Formula & Symmetry & System & Theory & Result \\
\hline
ZnO & - & Zn-site Mn (MnZn), S = 5/2 center, net charge 0, symmetry ~C3v & HSE06 hybrid DFT & summed spin population Σρ(Mn) 4.63 electrons; summed spin population Σρ(O) 0.32 electrons; summed spin population Σρ(Zn) 0.05 electrons \\
monoclinic ZrO$_{2}$ & #14 & Zr-site Mn (MnZr), spin-2 center in the +1 charge state, symmetry close to C1 & HSE06 hybrid DFT & summed spin population Σρ(Mn) 2.99 electrons; summed spin population Σρ(O) 1.01 electrons; summed spin population Σρ(Zr) 0.00 electrons \\